| Crystal | Space group | Case | Theory | Remark | Result |
|---|---|---|---|---|---|
| the gas-phase reaction SnH3(tBu) → SnH3 + tBu | - | - | a collision-limit estimate on CCSD(T)//PBE0-D3(BJ) | not checked against measurements | common logarithm of an upper bound on the high-pressure-limit rate constant in s⁻¹ at 200 °C -8.6; common logarithm of an upper bound on the high-pressure-limit rate constant in s⁻¹ at 300 °C -3.8; common logarithm of an upper bound on the high-pressure-limit rate constant in s⁻¹ at 400 °C -0.4 |
| reaction of NH3 with GeH2(SiH3)2 in water to give GeH2(NH2)(SiH3) and SiH4 | - | 1 mol dm⁻³ in pure water, undissociated forms, no explicit solvent | LC-ωPBE-D3(BJ)/SMD//B3LYP-D4 | checked against only a few measurements | Gibbs free energy of reaction at 25 °C 31.3 kJ mol⁻¹ |
| the gas-phase dissociation RhClBr2⁻ → RhClBr + Br⁻ | - | - | ωB97M-V//ωB97X-D3(BJ) | not checked against measurements; a ground state's spin is unsure | dissociation energy (T = 0 K) 2.48 eV |
| α-cristobalite SiO2(101) with 4.9 single silanols per nm² | - | reaction O-Zr(NMe2)3* + H → O-Zr(NMe2)2* + HNMe2 (ligand's removal by a hydrogen atom; following O-H* + Zr(NMe2)4 → O-Zr(NMe2)3* + HNMe2; the grafted Zr is bonded to one O and one OH of the surface), 1.63 nm² cell | transition-state theory on rev-vdW-DF2//r2SCAN+rVV10 | not checked against measurements; a lower path may exist; an electron probably moves on adsorption; the surface has already gained unpaired spins | log k (base 10, s⁻¹) referenced to the adsorbed state, T = 100 °C 9.7; log k (base 10, s⁻¹) referenced to the adsorbed state, T = 200 °C 10.4; log k (base 10, s⁻¹) referenced to the adsorbed state, T = 300 °C 10.8; log k (base 10, s⁻¹) referenced to the adsorbed state, T = 400 °C 11.1 |
| ordered In0.75Al0.25As | P-43m, No. 215 | B dopant on an As site (BAs), ordered alloy | DFT-HSE06 | spin-orbit coupling matters here, and is left out | (-/2-) thermodynamic transition level above the valence band edge 0.43 eV; (-/2-) thermodynamic transition level below the conduction band edge 0.60 eV |
| PSG with a cation fraction P/(P + Si) of 1/9 (model Si32P4O74) | - | one NO molecule, diffusion bottleneck of a single cell, in an Si9P1O10 ring, centered 2.25 Å from the closest atom of the guest-free glass, closest contact d(N–O) = 2.37 Å | r2SCAN on r2SCAN+rVV10 geometries | not checked against measurements; the glass is a bond-switching model; the search can miss sites where the gas takes an electron or reacts | permeation energy barrier ΔE_perm (top of the easiest pathway through the glass, with the free gas as zero) 0.75 eV; bottleneck energy of the easiest diffusion path through the glass, relative to the most stable site 0.83 eV |
| S solute atom at the [001] symmetric tilt Σ5 (210) grain boundary in face-centred cubic Ir | - | most stable interstitial site, solute coverage of 1 atom per 0.83 nm² | DFT-r2SCAN | this method missed its lab check | segregation energy from substitutional solution in bulk iridium (negative when the solute is bound) -1.52 eV |
| ligand redistribution IrCl(CO)3(g) + AlH3(g) → IrH(CO)3(g) + AlH2Cl(g) | - | - | ωB97M-V//ωB97X-D3(BJ) | not checked against measurements | 298 K reaction enthalpy -94.5 kJ mol⁻¹; reaction Gibbs energy Δ_rG at 100 °C and 1 bar -102.5 kJ mol⁻¹; reaction Gibbs energy Δ_rG at 200 °C and 1 bar -104.9 kJ mol⁻¹; reaction Gibbs energy Δ_rG at 300 °C and 1 bar -107.3 kJ mol⁻¹; reaction Gibbs energy Δ_rG at 400 °C and 1 bar -109.8 kJ mol⁻¹ |
| aqueous half-reaction [SeO3(OH)]⁻ + 2 H⁺ + 2 e⁻ ⇌ [SeO2(OH)]⁻ + H2O | - | - | r2SCAN-D4/SMD//B3LYP-D4 with no outer waters | the same calculation in ωB97M-V/SMD missed its lab check; the method's mean absolute error on like measurements is 0.26 V | E° vs SHE 0.83 V |
| D019 MoRh3 | - | relaxed using the r2SCAN functional | LAK + Boltzmann transport with a constant mean free path | the same calculation in r2SCAN missed its lab check | ordinary Hall coefficient R_0 at 295 K in a weak field parallel to a (negative for electron-like carriers) 0.369 ×10⁻¹⁰ m³/C; low-field ordinary R_H (295 K, H ∥ c) 2.09 ×10⁻¹⁰ m³/C; low-field ordinary Hall constant at 295 K, averaged over field directions (positive if hole-like) 0.944 ×10⁻¹⁰ m³/C |
| glassy AlN | - | one H2 molecule, one amorphous cell, at its Al3N3 ring bottleneck, nearest atom 1.74 Å from the center in the gas-free matrix, minimum penetrant–matrix distance H–N 1.70 Å | r2SCAN+rVV10 | not checked against measurements; a learned potential made the glass; for the intact gas, which may also react with the glass | permeation energy barrier ΔE_perm (top of the easiest pathway through the glass, with the free gas as zero) 4.43 eV; bottleneck energy of the easiest diffusion path through the glass, relative to the most stable site 3.80 eV; change in the permeation barrier due to zero-point motion 0.27 eV |
| Ga and Gd co-doped wurtzite AlN (8.33% and 8.33% of cation sites, respectively) | - | no applied stress, one SQS realization with cell contents Al40Ga4Gd4N48 | DFT (LDA) | the same calculation in r2SCAN+rVV10 missed its lab check | electromechanical coupling coefficient k_t² 7.8 % |
| water-solvated [YCl2(OH)(H2O)4] complex | - | seven-coordinate pentagonal bipyramid, singlet spin state | ωB97M-V/SMD//B3LYP-D4 with no outer waters | - | lowest Y–Cl WBI 0.53; largest Y–Cl Wiberg bond order 0.55; Y–OH Wiberg bond index 0.85; lowest Wiberg index between yttrium and an aqua ligand 0.27; highest Wiberg bond index (WBI) between Y and a coordinated water molecule 0.30 |
| HfI4 on p(2×1)-O/W(110), 0.5 ML O in threefold hollows | - | intact molecule, surface coverage 0.88 nm^-2 | r2SCAN+rVV10 | not checked against measurements | electronic adsorption energy ΔE_ads, exothermic negative -3.46 eV |
| lone Ti atom on a substrate-free h-BN monolayer having a single vacancy at an N site | - | TS for passing through the sheet | r2SCAN+rVV10 | - | height above the mid-plane of the sheet 0.00 angstrom; Bader charge of Ti 1.51 e; m_Hirshfeld(Ti) 0.38 μ_B; M_tot 1 μ_B; shortest Ti–N interatomic distance 1.90 angstrom; shortest Ti–B interatomic distance 1.95 angstrom |
| MgO | Fm-3m | P on Mg's site | DD-RSH-CAM | this charge state isn't settled | nearest-neighbour distance d_NN of P (neighbour: O), charge +3 1.73 angstrom; P displacement from the ideal lattice site, charge state +3 0.00 angstrom; nearest-neighbour distance d_NN of P (neighbour: O), charge +1 1.67 angstrom; P displacement from the ideal lattice site, charge state +1 0.40 angstrom |
| amorphous In-Zn mixed oxide with a molar In-to-Zn ratio of 1:5 | - | Zn atom (bonded to 5 O at 1.92 to 2.42 Å), defect-free, melt-quenched sample 1 | LAK on r2SCAN geometries | such values missed their lab check; a learned potential made the glass | QCC C_Q for Zn-67 17.0 MHz |
| baddeleyite (ZrO2) | - | Zr self-interstitial (Zr_i), charge -1, spin 1/2, about C1 symmetry, nucleus: Zr with 7 O at 2.10 to 2.36 Å and 1 Zr at 2.63 Å, 5.11 Å from the atom with the most spin | DD-PBE0 on HSE06 geometries | not checked against measurements | C_Q(⁹¹Zr) 43.3 MHz |
| the gas-phase reaction Ti(C5Me5)(OMe)3 + H2O → Ti(C5Me5)(OH)(OMe)2 + MeOH | - | - | r2SCAN-D4//PBE0-D3(BJ) | not checked against measurements | ΔH_298K for the reaction 10.7 kJ mol⁻¹ |
| clean (0001)-oriented β-Si3N4 slab | - | etch step CH3Cl(g) → CH3 (on 1 N) + Cl (on 1 Si) (CH3Cl breaking its C-Cl bond), 1.50 nm^2 surface supercell | rev-vdW-DF2//r2SCAN+rVV10 | not checked against measurements; the surface is metastable, as it has a lower form | activation barrier relative to the adsorbed state 0.90 eV; TS energy relative to separated reactants -0.12 eV; reverse reaction barrier 2.43 eV |
| rutile SnO2 | - | Ga dopant on a Sn site (GaSn), lowest-energy configuration for each charge state | DFT-HSE06 | not checked against measurements | lowest principal elastic dipole moment at charge -1 and E_F = E_v (positive sign: defect expands the lattice) -7.8 eV; P_2 (principal elastic dipole components ordered P_1 ≤ P_2 ≤ P_3, positive = expansive), q = -1, E_F = E_VBM -5.4 eV; largest elastic dipole eigenvalue at charge -1, Fermi energy at the valence-band maximum (positive if the lattice expands) -3.4 eV |
| second transition state in the aqueous cleavage of the Ti-N bond of Ti(OH)3-NH2 (a cluster model of the oxidised surface of a nitride of Ti) by H2O2 (keeping its O-O bond) | - | 3 further explicit waters, etchant at 1 mol/L, a path on which the metal first binds the new group; at this point: H transfer | ωB97M-V/SMD//B3LYP-D4 | - | Ti(central)–N(leaving) Wiberg index 0.34; IAO partial charge of the central Ti 1.41 e; IAO partial charge of the leaving nitrogen atom -0.80 e |
| Mg-substituted wurtzite ZnO (66.7% cation-site substitution) | - | (0001) film, biaxial strain ε = -3%, one Mg32Zn16O48 quasirandom cell, no domain walls | DFT (LDA) | not checked against measurements | C11 221 GPa; C12 133 GPa; C13 112 GPa; C33 244 GPa; C44 37 GPa |
| water-solvated [Cu(C5H7NO4)(H2O)3] complex | - | square pyramidal, doublet, ligand bound by 1 amine N and 1 carboxyl O; ligand, in any protonation state: L-glutamate | ωB97M-V/SMD//B3LYP-D4 with 12 explicit outer waters | - | total outer-water charge (IAO) -0.09 e |
| a-In2O3:H_i | - | 180-atom supercell, sample 1 | HISS + transition-state theory with r2SCAN prefactors | a learned potential made the glass; the activation energy is too high, to judge by measurements | log D (base 10, D in cm²/s) for the +1 charge state at 100 °C -16.8; log D (base 10, D in cm²/s) for the +1 charge state at 200 °C -13.8; log D (base 10, D in cm²/s) for the +1 charge state at 300 °C -11.8; log D (base 10, D in cm²/s) for the +1 charge state at 400 °C -10.4 |
| *Rh(CH2CHCH2) → *Rh(CH2CHCH) + *H over Rh(211) | - | - | harmonic transition-state theory on optB88-vdW//rev-vdW-DF2 | the same calculation in rev-vdW-DF2 missed its lab check on barriers | log₁₀ of the forward rate constant k_f (s⁻¹) at 200 °C 9.0; log₁₀ of the forward rate constant k_f (s⁻¹) at 300 °C 9.7; log₁₀ of the forward rate constant k_f (s⁻¹) at 400 °C 10.2; log10(k_rev/s⁻¹) at 300 °C, per site at unit coverages 8.9 |
| hydroxylated monoclinic HfO2 (-111) facet with 2.3 terminal OH and 2.3 μ-OH groups per nm² | - | surface Hf atom (bonded to 6 O, and to O of the adsorbate; 1.6 Å below the adsorbate-free surface's top heavy atom; one of 2 alike) beside intact adsorbed Si(OEt)4, adsorption density 0.76 nm⁻² | r2SCAN ΔSCF on r2SCAN+rVV10 geometries | its lab check passed, but had no case like this; its calibration, in a metal, may not carry over; less sure for a transition metal in a compound | Hf 4f7/2 XPS binding energy referred to the vacuum level of the surface before adsorption and calibrated to a single measured peak 21.32 eV |
| cleavage of the TiCl2Br–Cl bond in gas-phase TiCl3Br | - | - | CCSD(T)//ωB97X-D3(BJ) | not checked against measurements; some of this molecule's thresholds have a large triples correction | bond dissociation energy (BDE) at 0 K 3.98 eV |
| Al3Zr | I4/mmm | D023 structure | r2SCAN + defect scattering theory | not checked against measurements | ρ_0 per at.% excess Al (dilute limit, Zr vacancies) 59.9 μΩ-cm |
| the gas-phase dissociation SiFClBr → SiFCl + Br | - | - | r2SCAN-D4//ωB97X-D3(BJ) | not checked against measurements | bond dissociation energy (BDE) at 0 K 2.41 eV |
| amorphous Al2O3 bearing 7.2 OH groups per square nanometer | - | N atom (bonded to H and 2 C, and to Al of the surface) of intact adsorbed HNEtMe, adsorption density 0.90 nm⁻² | r2SCAN on r2SCAN+rVV10 geometries | one small patch, and a learned potential made the glass; the surface is metastable, as it has a lower form | N Bader charge (ground state) -1.27 e; net Bader charge of the core-ionized nitrogen atom, core-hole charge included -1.22 e; adsorbate Bader electron gain in the core-hole state (overstates charge transfer) 0.11 |
| HfCp adsorbed on Si-terminated HfSi(210) (axes b < c < a) | - | - | rev-vdW-DF2 | - | shortest Hf–Si bond length between adsorbate and surface 2.54 angstrom; minimum Hf(ads)-Hf(surf) bond distance 3.14 angstrom; shortest C–Hf bond length between adsorbate and surface 2.86 angstrom; longest Hf-C bond length in the adsorbate 2.51 angstrom; longest C-C bond length in the adsorbate 1.43 angstrom |